First-principles data

r2SCAN gives CsYZnO<sub>3</sub> [Cmcm] a mean net atomic charge of Cs from Bader analysis of 0.84 e, a mean net atomic charge of Y from Bader analysis of 2.20 e, a mean net atomic charge of Zn from Bader analysis of 1.15 e and a mean net atomic charge of O from Bader analysis of -1.40 e.
r2SCAN predicts that Ca<sub>3</sub>Y<sub>5</sub> [P4/mmm] has a mean net atomic charge of Ca from Bader analysis of 0.50 e.
r2SCAN predicts that Sr<sub>2</sub>MgIr<sub>4</sub>Ga<sub>3</sub> [P-4m2] has a mean net atomic charge of Sr from Bader analysis of 1.40 e, a mean net atomic charge of Mg from Bader analysis of 1.54 e, a mean net atomic charge of Ir from Bader analysis of -1.39 e and a mean net atomic charge of Ga from Bader analysis of 0.41 e.
r2SCAN gives Ba<sub>4</sub>Rh<sub>2</sub>Ag<sub>5</sub> [P2/m] a mean net atomic charge of Ba from Bader analysis of 1.18 e, a mean net atomic charge of Rh from Bader analysis of -0.92 e and a mean net atomic charge of Ag from Bader analysis of -0.58 e.
r2SCAN gives HfZrCSe [P-6m2] a mean net atomic charge of Hf from Bader analysis of 1.83 e, a mean net atomic charge of Zr from Bader analysis of 1.74 e, a mean net atomic charge of C from Bader analysis of -2.26 e and a mean net atomic charge of Se from Bader analysis of -1.31 e.
r2SCAN+rVV10 predicts that Cs<sub>2</sub>K<sub>2</sub>CdAs<sub>2</sub> [R-3m] has a mean net atomic charge of Cs from Bader analysis of 0.68 e, a mean net atomic charge of K from Bader analysis of 0.76 e, a mean net atomic charge of Cd from Bader analysis of -0.08 e and a mean net atomic charge of As from Bader analysis of -1.41 e.
r2SCAN predicts that KBiBeF6 [P21/m] has a mean net atomic charge of K from Bader analysis of 0.92 e, a mean net atomic charge of Bi from Bader analysis of 2.31 e, a mean net atomic charge of Be from Bader analysis of 1.78 e and a mean net atomic charge of F from Bader analysis of -0.83 e.
r2SCAN gives CrMn<sub>2</sub>C [P2<sub>1</sub>/m] a mean net atomic charge of Cr from Bader analysis of 0.68 e, a mean net atomic charge of Mn from Bader analysis of 0.42 e and a mean net atomic charge of C from Bader analysis of -1.52 e.
r2SCAN predicts that La2PdCu3Sn4 [P-4m2] has a mean net atomic charge of La from Bader analysis of 1.54 e, a mean net atomic charge of Pd from Bader analysis of -0.88 e, a mean net atomic charge of Cu from Bader analysis of -0.43 e and a mean net atomic charge of Sn from Bader analysis of -0.23 e.
r2SCAN predicts that BaMg<sub>2</sub>AuGa [I4mm] has a mean net atomic charge of Ba from Bader analysis of 1.22 e, a mean net atomic charge of Mg from Bader analysis of 1.38 e, a mean net atomic charge of Au from Bader analysis of -2.12 e and a mean net atomic charge of Ga from Bader analysis of -1.85 e.
r2SCAN gives GaVMo3S8 [#160] a mean net atomic charge of Ga from Bader analysis of 1.31 e, a mean net atomic charge of V from Bader analysis of 1.45 e, a mean net atomic charge of Mo from Bader analysis of 1.30 e and a mean net atomic charge of S from Bader analysis of -0.83 e.
r2SCAN+U gives CsCaPuBr<sub>6</sub> [P-31c] a mean net atomic charge of Cs from Bader analysis of 0.89 e, a mean net atomic charge of Ca from Bader analysis of 1.57 e, a mean net atomic charge of Pu from Bader analysis of 1.96 e and a mean net atomic charge of Br from Bader analysis of -0.74 e.
r2SCAN gives La<sub>5</sub>Au<sub>2</sub>Zn [I4/mcm] a mean net atomic charge of La from Bader analysis of 1.05 e, a mean net atomic charge of Au from Bader analysis of -1.84 e and a mean net atomic charge of Zn from Bader analysis of -1.56 e.
r2SCAN predicts that Pt<sub>5</sub>CdGe [P4/mmm] has a mean net atomic charge of Pt from Bader analysis of -0.32 e, a mean net atomic charge of Cd from Bader analysis of 0.79 e and a mean net atomic charge of Ge from Bader analysis of 0.84 e.
r2SCAN+rVV10 gives Sr<sub>6</sub>Se<sub>5</sub>S [C2/m] a mean net atomic charge of Sr from Bader analysis of 1.51 e, a mean net atomic charge of Se from Bader analysis of -1.50 e and a mean net atomic charge of S from Bader analysis of -1.54 e.
r2SCAN+rVV10 predicts that C19H14F3OP [P-1] has a mean net atomic charge of C from Bader analysis of -0.04 e, a mean net atomic charge of H from Bader analysis of 0.07 e, a mean net atomic charge of P from Bader analysis of 3.20 e, a mean net atomic charge of O from Bader analysis of -1.50 e and a mean net atomic charge of F from Bader analysis of -0.68 e.
r2SCAN+U gives CaLaNiO4 [I4mm] a mean net atomic charge of Ca from Bader analysis of 1.60 e, a mean net atomic charge of La from Bader analysis of 2.10 e, a mean net atomic charge of Ni from Bader analysis of 1.43 e and a mean net atomic charge of O from Bader analysis of -1.28 e.
r2SCAN gives Ca<sub>2</sub>PtSn<sub>3</sub> [Cm] a mean net atomic charge of Ca from Bader analysis of 1.38 e, a mean net atomic charge of Pt from Bader analysis of -1.57 e and a mean net atomic charge of Sn from Bader analysis of -0.39 e.
r2SCAN predicts that YRh<sub>4</sub>In<sub>3</sub> [P4/mmm] has a mean net atomic charge of Y from Bader analysis of 1.65 e, a mean net atomic charge of Rh from Bader analysis of -0.82 e and a mean net atomic charge of In from Bader analysis of 0.55 e.
r2SCAN gives CaY<sub>2</sub>Co [C2/m] a mean net atomic charge of Ca from Bader analysis of 0.97 e, a mean net atomic charge of Y from Bader analysis of 0.63 e and a mean net atomic charge of Co from Bader analysis of -2.22 e.
r2SCAN gives Ir2ZnIn [Fm-3m] a mean net atomic charge of Ir from Bader analysis of -0.78 e, a mean net atomic charge of Zn from Bader analysis of 0.63 e and a mean net atomic charge of In from Bader analysis of 0.94 e.
r2SCAN predicts that MgPtZn<sub>2</sub> [I4/mmm] has a mean net atomic charge of Mg from Bader analysis of 1.61 e, a mean net atomic charge of Pt from Bader analysis of -1.67 e and a mean net atomic charge of Zn from Bader analysis of 0.03 e.
r2SCAN predicts that Y<sub>2</sub>Ni<sub>3</sub>Ge<sub>2</sub> [C2/m] has a mean net atomic charge of Y from Bader analysis of 1.60 e, a mean net atomic charge of Ni from Bader analysis of -0.56 e and a mean net atomic charge of Ge from Bader analysis of -0.77 e.
r2SCAN predicts that ScMg<sub>3</sub>Pt<sub>4</sub> [Pmma] has a mean net atomic charge of Sc from Bader analysis of 1.68 e, a mean net atomic charge of Mg from Bader analysis of 1.62 e and a mean net atomic charge of Pt from Bader analysis of -1.64 e.
r2SCAN+rVV10 gives CsNaMg2Sb2 [P4mm] a mean net atomic charge of Cs from Bader analysis of 0.70 e, a mean net atomic charge of Na from Bader analysis of 0.83 e, a mean net atomic charge of Mg from Bader analysis of 1.54 e and a mean net atomic charge of Sb from Bader analysis of -2.30 e.
r2SCAN+U predicts that SrCu<sub>4</sub>TiO(PO<sub>4</sub>)<sub>4</sub> [P42<sub>1</sub>2] has a mean net atomic charge of Sr from Bader analysis of 1.76 e, a mean net atomic charge of Cu from Bader analysis of 1.29 e, a mean net atomic charge of Ti from Bader analysis of 2.37 e, a mean net atomic charge of P from Bader analysis of 3.88 e and a mean net atomic charge of O from Bader analysis of -1.46 e.
r2SCAN gives Pd<sub>8</sub>Sn<sub>2</sub>Bi [Immm] a mean net atomic charge of Pd from Bader analysis of -0.28 e, a mean net atomic charge of Sn from Bader analysis of 0.81 e and a mean net atomic charge of Bi from Bader analysis of 0.61 e.
r2SCAN gives Nb12RhSn3 [Pmmm] a mean net atomic charge of Nb from Bader analysis of 0.39 e, a mean net atomic charge of Rh from Bader analysis of -1.64 e and a mean net atomic charge of Sn from Bader analysis of -0.99 e.
r2SCAN+rVV10 gives BiF<sub>4</sub> [I4/mmm] a mean net atomic charge of Bi from Bader analysis of 2.64 e and a mean net atomic charge of F from Bader analysis of -0.66 e.
r2SCAN+rVV10 predicts that Lu<sub>4</sub>Po<sub>3</sub>S<sub>4</sub> [C2/m] has a mean net atomic charge of Lu from Bader analysis of 1.91 e, a mean net atomic charge of Po from Bader analysis of -0.77 e and a mean net atomic charge of S from Bader analysis of -1.33 e.
r2SCAN+rVV10 predicts that C<sub>8</sub>H<sub>6</sub>ClFO<sub>3</sub> [P2<sub>1</sub>] has a mean net atomic charge of C from Bader analysis of 0.36 e, a mean net atomic charge of H from Bader analysis of 0.28 e, a mean net atomic charge of O from Bader analysis of -1.22 e, a mean net atomic charge of Cl from Bader analysis of -0.22 e and a mean net atomic charge of F from Bader analysis of -0.69 e.
r2SCAN+rVV10 predicts that AgScP<sub>2</sub>S<sub>6</sub> [P-31c] has a mean net atomic charge of Ag from Bader analysis of 0.46 e, a mean net atomic charge of Sc from Bader analysis of 1.86 e, a mean net atomic charge of P from Bader analysis of 1.32 e and a mean net atomic charge of S from Bader analysis of -0.83 e.